ordered Cd1.5Hg0.5GeTe4 in No. 5 / AM05 (remark: doubtful: it includes the strain energy of another functional's geometry) / ΔE_mix vs. I-42m Hg2GeTe4 and I-42m Cd2GeTe4 0.042 meV/atom